amorphous In-Ga-Zn oxide (In:Ga:Zn = 3:1:1), O atom (neighbours In at 2.03 Å (which has 5 O), In at 2.04 Å (4 O), In at 2.15 Å (6 O); 2.81 Å from the defect) at an O vacancy holding one H (charge -1; as H on metal; the missing O was bonded to 3 In and 1 Ga; nearest metals Ga at 1.7 Å, In at 2.4 Å, In at 2.6 Å, In at 2.9 Å and In at 3.4 Å) by LAK ΔSCF on r²SCAN geometries (remark: not checked against measurements; a learned potential made the glass; it may ionize in a larger cell; metals trap two of the electrons, and in HSE06 such forms are almost never as stable as charge +1; includes a lasting rearrangement of the glass; without the cell's charged background, about 0.2 eV higher per unit of positive charge) → O 1s binding energy relative to the average for oxygen in the defect-free film -1.16 eV